Calculated properties

Q: What does DFT (r2SCAN) give for the (101) surface of tetragonal SiS2 (I-42d) (ending in half a plane of S over S and Si)?
A: The filled surface states above valence top is 1.62 eV, the empty surface states below conduction bottom is 0.81 eV and the tensile surface stress averaged over directions is 0.0 N/m.

Task: estimate the DFT (r2SCAN) result for a (110)-oriented monoclinic Au2P3 surface (C2/m) (outermost layer a half layer of Au, subsurface Au and P).
Answer: outer atoms move out from slab middle (Au) -1.10 Å

Task: estimate the hybrid DFT (HSE06) result for a (111)-oriented rock-salt lead selenide surface (Fm-3m) (outermost layer a half layer of Pb, subsurface Se, from the bulk band edges).
Answer: electron affinity 3.3 eV
In the lab, PbSe (Fm-3m) shows an electron affinity of 4.2 eV.

Q: What does r2SCAN+rVV10 give for monoclinic AlSb2Te2BrCl4 (C2/c)?
A: The computed layer band gap is 0.87 eV and the computed layer band gap with spin-orbit coupling is 0.70 eV.

Task: estimate the r2SCAN on a learned potential's paths result for Ni vacancy migration in orthorhombic dinickel silicide (Ni2Si) (Pnma) (path: the easiest).
Answer: migration barrier 1.00 eV

Task: estimate the r2SCAN+rVV10 result for WNCl3 (P-1).
Answer: computed layer band gap 2.14 eV, computed layer least direct gap 2.15 eV and computed layer band gap with spin-orbit coupling 2.05 eV

Q: What does r2SCAN+rVV10 give for a (011)-oriented orthorhombic Rb2PtS2 surface (Immm) (outermost layer Rb, subsurface S)?
A: The surface energy is 0.4 J/m².

Task: estimate the r2SCAN with HSE06 band edges result for the As self-interstitial in orthorhombic LaZn3As3 (Pnma) (under the most favorable growth conditions for the defect).
Answer: formation energy with Fermi level in mid gap 2.09 eV